According to r2SCAN+D3(BJ)-ATM, the (100) face of MgCu5 in C2/m (d_slab = 7.8 Å) has a work function φ of 4.5 eV.